DFT results

1. zero-bias junction of FE Hf0.5Zr0.5O2(001) (Pca2_1) with Ti-terminated TiN(111) on both sides, 8 cation planes thick, ordered alloy, rock-salt TiN strained to fit the film, abrupt single-domain model, polarization counted from cubic fluorite, polarized from bottom to top, with one O vacancy between cation planes 4 and 5 from the bottom, on a site that is fourfold in the bulk, one per 79 Å², neutral cell: PBEsol with a finer k-mesh on r2SCAN+rVV10 geometries (remark: not checked against measurements; the film became distorted at an interface) uncorrected E_vac relative to O2 at 0 K 6.04 eV